ZnSb2 in No. 33 / DFT-r2SCAN / formation energy from the elements: -0.08 eV/atom
LaCu2Ga in No. 166 / DFT-PBEsol / volume: 18.9 A^3/atom
alpha-Bi2SeO5 in No. 39, under biaxial strain of -1.6% in the (100) plane / rVV10 / elastic strain energy: 2.944 meV per atom / average in-plane stress (tensile positive): -1.830 GPa
Fe7Al2 in No. 164, under biaxial strain of +2.4% in the (0001) plane / HSE12s / magnetic moment: 2.40 μB/atom
Sc3AlSi2 in Immm, +2.25% shear strain between [100] and [010] / DFT-PBEsol / frequency of the lowest Γ-point optical mode (negative values denote imaginary frequencies): 149.1 cm-1
KRhF6 in R-3, at 15 GPa / MS0 / largest local spin magnetic moment μ_spin: 1.200 μB
Ti2TaMoNb2C6 in No. 5, under biaxial strain of -0.5% in the (001) plane / r²SCAN+rVV10+SOC / volume: 10.6 A^3/atom
ordered ZrRhAs0.75P0.25 in No. 215 / evGW0@r²SCAN / calculated bandgap: 1.86 eV